DFT results

* tetragonal Ag2 Cd1 Sn1 Te4 (I-42m): PBEsol bulk modulus 45 GPa
* Pt3SSe3Te2 (P3m1): LDA (remark: doubtful: it relaxed to a cell whose proportions differ from the given one's by over 8%) density of states within about 0.2 eV of the Fermi level 0.377 states/eV per atom
* monoclinic Au2 Ge1 Hg1 S2 Te2 (C2): r²SCAN (remark: without LO-TO splitting) top optical phonon 348 cm-1
* orthorhombic Ag6 Ba2 Pb1 Sn1 (Amm2): optB88-vdW (remark: doubtful: it includes the strain energy of another functional's geometry) energy of formation -0.2 eV/atom
* monoclinic Bi2 In1 P2 Tl3 (C2): r²SCAN (remark: doubtful: differences from other cells or methods may come from unequal k-meshes, smearings or other settings; without LO-TO splitting) top optical phonon 288 cm-1
* cubic ordered LiCl₀.₇₅Br₀.₂₅ (Pm-3m), biaxial ε∥ = +1.2%, (001) plane: WC volume 18 Å³/atom
* ZrGeO4 (I41/a), +0.75% biaxial strain in the (001) plane: TPSS computed smallest direct gap 4.204 eV
* monoclinic AlNbO4 (C2/m), -1.5% uniaxial strain along [010]: PBE0+SOC computed band gap 5.9 eV
* orthorhombic Au3 Ca2 Ga1 (Pmm2): PBEsol density of states within about 0.2 eV of the Fermi level 0.489 states/eV per atom, shear modulus (Hill average) 22.90 GPa, Young's modulus (Hill average) 61.33 GPa, Poisson's ratio (Hill average) 0.339, longitudinal speed of sound in a polycrystal 3.131 km/s, transverse speed of sound in a polycrystal 1.545 km/s
* orthorhombic Ag4 Ca1 P2 (Cmmm), biaxial ε∥ = -0.8%, (001) plane: PET-MAD-S 1.6 (machine-learned potential) energy relative to the unstrained cell 0.866 meV/atom, mean in-plane stress, positive in tension -0.968 GPa
* C54 titanium digermanide (Fddd): LAK computed band gap 0.0 eV; vs experiment: band gap = 0 eV (metallic, no gap)
* cubic Pd1 Sr2 (Fm-3m): TM computed band gap 0.0 eV
* rhombohedral Rb1 S2 Y1 (R-3m), at the lattice parameters of CsYS₂: HSE06 computed smallest direct gap 3.780 eV
* rhombohedral Mg2 Nb1 O6 Ti1 (R3): MACE-MPA-0 (machine-learned potential) energy of formation -2.9 eV/atom
* orthorhombic K1 S1 Se1 Tl1 (Ima2): optB88-vdW energy of formation -0.7 eV/atom
* stannite-type copper zinc germanium sulfide, biaxial ε∥ = -1.5%, (001) plane: r²SCAN volume 18 Å³/atom